DFT results

Formula; Space group; Theory; Remark; Density of electronic states g(E) within roughly 0.2 eV on either side of the Fermi level [states/eV per atom]; Spin polarization ratio near the Fermi energy [%]
Ti5Co4Al; P4/mmm; WC; doubtful; 0.987; 13.39